First-principles data

Task: estimate the r²SCAN+rVV10 result for the reaction 2 N (adatoms) → N2(g) (desorption of a group V dimer) at two adatoms in neighbouring hollows (bare N and bare N) on clean GaN(0001) with N adatoms, strained by +1.5% in its plane (not counting the cost of moving one adatom there from the 2×2 pattern, 1.08 nm² cell).
Answer: zero-point vibrational energy (ZPVE) correction to the reaction energy for forming the separated products -0.09 eV

Q: What does r²SCAN+rVV10 give for the etch step *OH + *OH → *O + H2O(g) (H2O forming from OH and a neighbouring OH; once the site has reacted with 2 HCl) on pristine MgO(100) (1.41 nm² surface cell) (remark: the initial surface may have a lower form)?
A: The zero-point correction to the reaction energy (to the separated products) is -0.07 eV.

Q: What does r²SCAN+rVV10 give for the reaction SnCl2(g) → SnCl2* (addition to dangling bonds; the Sn atom bridges the two sites) at the two atoms of one dimer (bare Ge and bare Ge) on clean Si(001)-(2×1) (2.36 nm² surface cell)?
A: The zero-point vibrational contribution to the energy of reaction, with the separated reactants as the zero of energy and the product as the final state is 0.03 eV.

Q: What does r²SCAN+rVV10 give for the etch step (*Ge)GeCl3 → *GeCl + GeCl2(g) (GeCl2 leaving; once the site has reacted with 2 HCl) on (111) surface of germanium with one Cl atop every top-layer Ge atom (1.25 nm² surface cell) (remark: includes the strain of a crowded layer)?
A: The zero-point energy correction to the reaction energy, products separated is -0.05 eV.